Calculated properties

Crystal & Symmetry & Case & Functional & Remark & V/N [Å^3/atom] \\
\hline
Ca1 Mg5 Se6 & C2/m, no. 12 & +1.6% biaxial strain parallel to (100) & DFT-r2SCAN & - & 21.9 \\
KTlI2 & R-3m & at 8 GPa & vdW-DF-cx & - & 32.1 \\
hcp Ar & P63/mmc & - & r²SCAN+D3(BJ) & doubtful: two programs disagree under rVV10 & 37.1 \\
Ba1 Ni1 P4 Pd1 & I-4m2, no. 119 & under uniaxial strain of -1% in the [100] direction & DFT-PBEsol & - & 18.2 \\